Calculations on SiI3N(C(CH3)(NCH3))(CH3)* → Me-amd* + SiI3* on the Co/Si-terminated CoSi2(110) surface (Me-amd: N,N'-dimethylacetamidinate) with harmonic transition-state theory on RPBE//rev-vdW-DF2 (remark: the saddle is mainly another motion than the bond's breaking; further bonds break past the saddle) yield a log₁₀(k_−1/s⁻¹), reverse step, per site with θ = 1 for each reacting adsorbate, T = 300 °C of -9.9 and a log₁₀ of the surface reaction probability per collision from the gas phase at 300 °C of -20.0.
With ωB97M(2) with measured sublimation enthalpies, we obtain for the reaction WH2Cp2(g) + 10 H2O2(g) → W(s) + 10 CO2(g) + 16 H2(g) (remark: the same calculation in ωB97M-V missed its lab check) an enthalpy change of the reaction at 298 K of -29.12 eV.
Calculations on a Ga atom (bonded to 4 O; 3.17 Å from the defect) at interstitial H (charge +1; as a hydroxyl; nearest metals Ga at 2.3 Å, Ga at 2.6 Å, In at 2.7 Å, Zn at 3.0 Å and Ga at 3.2 Å) in amorphous In-Ga-Zn oxide (In:Ga:Zn = 1:4:1) with r2SCAN (remark: not checked against measurements; a learned potential made the glass; without the cell's charged background, about 0.2 eV higher per unit of positive charge; with the core hole its sign may differ) yield an initial-state ΔBE(Ga 1s) vs. the Ga mean in the defect-free film of 0.18 eV and an initial-state ΔBE(Ga 1s) vs. the same atom without the defect of 0.10 eV.
Calculations on dicobalt hexacarbonyl tert-butylacetylene adsorbed on Ge(100)-(2×1), with one Cl on each dimer atom (intact molecule, surface coverage 0.78 nm^-2) with r2SCAN+rVV10 yield a total Bader charge summed over the adsorbate atoms, net of nuclear charge of 0.01 e and a change in vacuum level on adsorption of 0.20 eV.
With rev-vdW-DF2, we obtain for the band of the bend of OH bonded to two Al (mixed with the Al-O stretch of OH bonded to two Al; the 3rd highest in wavenumber of 3 such; one mode per cell) at the reacting site after the step Ru(chd)(CO)3 → Ru(chd)(CO)2* + CO (chd = 1,3-cyclohexadiene) on OH-terminated α-Al2O3(0001) with 15.3 bridging OH nm⁻² (1.4 nm² supercell) (remark: such values missed their lab check in r2SCAN+rVV10; the product may have lower forms; less sure, as it couples to atoms that were held) a harm. freq. of 651 1/cm.
With optB88-vdW//rev-vdW-DF2, we obtain for adsorbed SiH2I on tetragonal MoSi2(112) (Si termination, 5.6 I/nm² preadsorbed) (1.24 nm² surface supercell) (remark: the same calculation in rev-vdW-DF2 missed its lab check on clean surfaces; the surface itself rearranges; the layer rearranges into a higher form than its reference, and a lower one may exist; an adsorbed state may be short-lived; the search may have missed a lower arrangement of the layer) a reaction energy to form it from the gases SiH4, HI and H2 of -0.90 eV and a ΔΔE_ads vs. clean surface (positive = weaker binding) of 0.88 eV.
Calculations on an O atom (bonded to 3 In; 3.25 Å from the defect) at interstitial H (charge +1; as a hydroxyl; nearest metals In at 2.5 Å, Ga at 2.5 Å, Zn at 2.9 Å, In at 2.9 Å and In at 3.1 Å) in amorphous multicomponent oxide with In, Ga and Zn cations in a mole ratio of 5:1:3 with HSE06 on r2SCAN geometries (remark: such values missed their lab check; a learned potential made the glass; includes a lasting rearrangement of the glass) yield a C_Q (e²qQ/h) of ¹⁷O of 4.70 MHz.
Calculations on a surface Ti atom (bonded to 5 N, and to O of the adsorbate; 0.3 Å above the adsorbate-free surface's top heavy atom) beside intact adsorbed MoOCl4 on bare TiN (100) substrate (at a coverage of 0.86/nm²) with PBEsol ΔSCF on r2SCAN+rVV10 geometries (remark: its lab check passed, but had no case like this; partly dissociated, with a bond stretched by over 18%; may be in another magnetic state) yield a Ti 2p3/2 chemical shift referenced to the substrate's own Ti 2p3/2 line of 0.34 eV.
Calculations on silver-doped HfO2, monoclinic P21/c polymorph, 6.25% cation-site substitution, 4.69% of O sites vacant as compensation (0 GPa, Hf30Ag2O61 quasirandom supercell, single configuration) with LDA (remark: not checked against measurements) yield an energy relative to the polar o-phase (Pca2_1) of -43.3 meV per formula unit.
Calculations on an O atom (bonded to 2 Hf at 2.10 to 2.11 Å and 2 Mo at 2.12 to 2.18 Å; 2.6 Å from the defect's centre; 1.7 Å into the monoclinic HfO2(010) from the electrode's outer plane) at interstitial O (1.5 Å outside the electrode's outer plane) in a stack of sandwich of m-phase HfO2(010) between molybdenum (110) slabs (oxygen content raised by 5.6 atoms per nm²) with LAK ΔSCF on r2SCAN geometries (remark: atoms' shifts narrowly missed their lab check; one small model of the interface; the shift's zero is unsure by a few tenths of an eV) yield a ΔE_B(O 1s) with respect to the mean E_B 3 to 5.5 Å from the metal in monoclinic HfO2(010) without the defect of -0.58 eV.
With B3LYP-D4/C-PCM, we obtain for the third transition state in the aqueous cleavage of the B-N bond of B(NH2)2-NHB(NH2)2 (a cluster model of boron nitride) by F⁻ (3 further explicit waters, etchant at 1 mol/L, associative path; at this point: B-N breaks) an internuclear distance of the scissile B–N bond to the leaving group of 2.185 Å and an imaginary frequency magnitude of 236 1/cm.
With PBEsol on HSE06 geometries, we obtain for Si on Ga's site next to Te on P's site in zinc-blende GaP (F-43m) (charge +1, spin 1/2, about C3v symmetry, nucleus: Te with 3 Ga at 2.64 Å and 1 Si at 2.87 Å, part of the defect, 2.87 Å from the atom with the most spin) (remark: this charge is never the stable one; the isotropic part lacks core polarization; in a test radical the isotropic part was over 25% off the all-electron value) an isotropic ¹²⁵Te hyperfine coupling a of -1126 MHz and an anisotropic ¹²⁵Te hyperfine constant b (A∥ = a + 2b) of -20.9 MHz.